First-principles data

| Crystal | System | Theory | Result |
|---|---|---|---|
| saddle point for C migration into the Si/Ti-terminated (210) surface of TiSi | axes b < c < a, 1.0 C atoms/nm², between its most stable site on the surface and that up to 2.15 Å deep | rev-vdW-DF2 | smaller of the two carbon normal-mode frequencies transverse to the reaction path with the host immobilized 596 cm^-1; C local vibrational mode (LVM) frequency, higher of two normal to the migration path, host frozen 811 cm^-1 |
| atomic carbon occupying a subsurface interstice of the stepped Ru(10-15) facet | 1.0 C atoms/nm², most stable site 2.15 to 4.3 Å deep | rev-vdW-DF2 | C local vibrational mode (LVM) frequency, lowest of three, host frozen 540 cm^-1; wavenumber ν̃ of the second highest of three localised carbon vibrations in a static lattice 630 cm^-1; C vib. freq. (fixed host, max. of 3 modes) 633 cm^-1 |
| atomic C on the Ni-terminated δ-Ni2Si(100) surface | axes b < a < c, 1.9 C atoms/nm², most stable site | rev-vdW-DF2 | C local vibrational mode (LVM) frequency, lowest of three, host frozen 303 cm^-1; wavenumber ν̃ of the second highest of three localised carbon vibrations in a static lattice 445 cm^-1; C vib. freq. (fixed host, max. of 3 modes) 732 cm^-1 |